{"compound": "yttrium niobate (YNbO4)", "space_group": "P2/c", "system": "ε_biax = -1% in the (010) plane", "method": "PBEsol", "cell length a [angstrom]": 5.039, "unit cell dimension b [angstrom]": 5.446, "cell parameter along the c axis [angstrom]": 5.228, "mass density [g cm⁻³]": 5.722, "mean nearest-neighbour distance [angstrom]": 1.959, "smallest first-neighbour distance of yttrium [angstrom]": 2.270, "observed": "unstrained YNbO4 (β-fergusonite, C2/c): density 5.57 g/cm³ (calculated from cell)"}
{"compound": "Pt2Mo-type VNi2", "space_group": "Immm", "method": "MS2", "electronic density of states near the Fermi level (within about 0.2 eV) [states/eV per atom]": 0.836, "⟨vF⟩ [10⁵ m/s]": 3.534}
{"compound": "HfCo2Si2", "space_group": "I4/mmm", "method": "PBE", "cell length a [angstrom]": 3.736, "cell parameter along the c axis [angstrom]": 9.636, "mass density [g cm⁻³]": 8.706, "mean nearest-neighbour distance [angstrom]": 2.373, "smallest first-neighbour distance of hafnium [angstrom]": 2.887, "longest Hf–X distance (X = first-shell neighbor) [angstrom]": 3.048}
{"compound": "PZT 50/50 (Pb2ZrTiO6)", "space_group": "P4mm", "method": "PBEsol", "atomic volume [Å³ per atom]": 13.5}